DFT results

We ran transition-state theory on r²SCAN+rVV10 with PBEsol's prefactor on an isolated B adatom on Ru(10-10) (remark: this method missed its lab check on barriers; the slab's magnetism may be an artefact) and found that its rate per path of hopping in the second easiest direction (25 °C) is 3.9e-06 s⁻¹, its rate per path of hopping in the second easiest direction (100 °C) is 0.019 s⁻¹, its rate per path of hopping in the second easiest direction (250 °C) is 300 s⁻¹ and its rate per path of hopping in the second easiest direction (400 °C) is 63000 s⁻¹.
We ran transition-state theory on RPBE with PBEsol's prefactor on a single Co adatom on Cu(100) with 0.25 ML W substituted into the top layer (remark: not checked against measurements; the adatom is metastable, as it's lower once it enters or rearranges the surface; the adatom is partly embedded, or the surface buckles under it; probably depends on the cell's size; the added element's arrangement is assumed; the prefactor is assumed, and may be tenfold off) and found that its rate per path of hopping in the second easiest direction (25 °C) is 290 s⁻¹, its rate per path of hopping in the second easiest direction (100 °C) is 32000 s⁻¹, its rate per path of hopping in the second easiest direction (250 °C) is 6.7e+06 s⁻¹ and its rate per path of hopping in the second easiest direction (400 °C) is 1.3e+08 s⁻¹.
We ran transition-state theory on rev-vdW-DF2 with r²SCAN+rVV10's prefactor on Bi/InP(110) (single adatom, bare surface) (remark: the same calculation in r2SCAN+rVV10 missed its lab check on barriers) and found that its rate per path of hopping in the second easiest direction (25 °C) is 4.8e-06 s⁻¹, its rate per path of hopping in the second easiest direction (100 °C) is 0.017 s⁻¹, its rate per path of hopping in the second easiest direction (250 °C) is 200 s⁻¹ and its rate per path of hopping in the second easiest direction (400 °C) is 35000 s⁻¹.